Formula, Space group, Case, Theory, Result
CrPdOSe, Pm, +1.6% uniaxial strain along [001], LDA, net spin moment 0.00 μB/atom
Sm3Fe4Si4, "Immm, #71", -, PBE, volume 17.1 Å³/atom